Computed values

GaN, Ca_Ga defect, charge +1, spin 1, about Cs symmetry, nucleus: Ga with 4 N at 1.92 to 1.96 Å, 1.96 Å from the atom with the most spin, mean of 4 alike by DD-PBE0 on HSE06 geometries (remark: the isotropic part lacks core polarization) => isotropic ⁶⁹Ga hyperfine coupling a -48.0 MHz, axial ⁶⁹Ga hyperfine coupling b (A∥ = a + 2b) 1.21 MHz
monoclinic Ga2O3, Li_Ga–Si_Ga center, charge 0, spin 1/2, on the Ga site with 4 O at a mean 1.84 Å and the Ga site with 4 O at a mean 1.84 Å, about C1 symmetry, nucleus: Ga with 4 O at 1.81 to 1.89 Å, 1.89 Å from the atom with the most spin by r2SCAN on HSE06 geometries (remark: the isotropic part lacks core polarization; in a test radical the isotropic part was over 25% off the all-electron value) => isotropic ⁶⁹Ga hyperfine coupling a -83.5 MHz, axial ⁶⁹Ga hyperfine coupling b (A∥ = a + 2b) 1.49 MHz
GaP, Zn_Ga–Zn_Ga center, charge -1, spin 1/2, about C2v symmetry, nucleus: Ga with 4 P at 2.36 to 2.38 Å, 5.91 Å from the atom with the most spin, mean of 2 alike by DD-PBE0 on HSE06 geometries (remark: probably depends on the cell's size; rough, as it's sensitive to the k-mesh; the isotropic part lacks core polarization) => isotropic ⁶⁹Ga hyperfine coupling a -11.0 MHz, axial ⁶⁹Ga hyperfine coupling b (A∥ = a + 2b) 4.02 MHz
4H-CSi, Ga_Si–Sc_Si center, 4H polytype, charge -1, spin 1/2, on the hexagonal site of Si and the quasi-cubic site of Si, about Cs symmetry, nucleus: Ga with 4 C at 1.98 to 2.00 Å, part of the defect, 2.0 Å from the atom with the most spin by DD-PBE0 on HSE06 geometries (remark: the isotropic part lacks core polarization) => isotropic ⁶⁹Ga hyperfine coupling a -80.9 MHz, axial ⁶⁹Ga hyperfine coupling b (A∥ = a + 2b) 4.27 MHz
GaInO4Zn in P2/m, Rh_Ga defect, Ga and Zn ordered in rows, charge 0, spin 1, about Cs symmetry, nucleus: Ga with 5 O at 1.90 to 2.08 Å, 3.07 Å from the atom with the most spin by PBEsol on HSE06 geometries (remark: the isotropic part lacks core polarization) => isotropic ⁶⁹Ga hyperfine coupling a -18.9 MHz, axial ⁶⁹Ga hyperfine coupling b (A∥ = a + 2b) 0.43 MHz
AsGa, Ti_i defect, charge +2, spin 1, about C3v symmetry, nucleus: Ga with 4 As at 2.44 to 2.49 Å, 4.7 Å from the atom with the most spin, mean of 6 alike by HSE06 (remark: the isotropic part lacks core polarization) => isotropic ⁶⁹Ga hyperfine coupling a 8.42 MHz, axial ⁶⁹Ga hyperfine coupling b (A∥ = a + 2b) 0.59 MHz
AlN, C_N–Ga_Al center, charge 0, spin 1/2, about C1 symmetry, nucleus: Ga with 1 C at 1.93 Å and 3 N at 1.95 to 1.96 Å, part of the defect, 1.93 Å from the atom with the most spin by DD-PBE0 on HSE06 geometries (remark: the isotropic part lacks core polarization) => isotropic ⁶⁹Ga hyperfine coupling a -100 MHz, axial ⁶⁹Ga hyperfine coupling b (A∥ = a + 2b) 2.07 MHz
MgO in Fm-3m, Ga on Mg's site next to Ti on Mg's site, charge -1, spin 1, about C2v symmetry, nucleus: Ga with 6 O at 2.18 to 2.43 Å, part of the defect, 2.74 Å from the atom with the most spin by PBEsol on HSE06 geometries (remark: the isotropic part lacks core polarization) => isotropic ⁶⁹Ga hyperfine coupling a -341 MHz, axial ⁶⁹Ga hyperfine coupling b (A∥ = a + 2b) 1.49 MHz